RPBE//rev-vdW-DF2 gives the reaction CH3NC(CH3)(O)NCH3* → CH3NC(CH3)O* + CH3N* on Ru(0001) an ETS − EIS, with the adsorbed reactant as initial state of 0.30 eV.